Compound & Symmetry & System & Functional & Result \\
\hline
TiVCu & Cmmm, #65 & - & r2SCAN & electronic density of states near the Fermi level (within about 0.2 eV) 0.993 states/eV per atom \\
Cr5Al & C2/m, #12 & - & HSE06 & electronic density of states near the Fermi level (within about 0.2 eV) 0.393 states/eV per atom; shear modulus (VRH average) 143.5 GPa; VRH Young's modulus 360.1 GPa; Hill-averaged Poisson ratio 0.255; longitudinal acoustic velocity (polycrystalline average) 7.981 km s⁻¹; vt (polycrystal) 4.577 km s⁻¹ \\
NiAuPd3Al & P-6m2 & on the lattice of NiAuPd3In & LDA & electronic density of states near the Fermi level (within about 0.2 eV) 0.572 states/eV per atom \\
SrPtGa2Si & I4mm & at 2.5 GPa & PBEsol & electronic density of states near the Fermi level (within about 0.2 eV) 0.388 states/eV per atom \\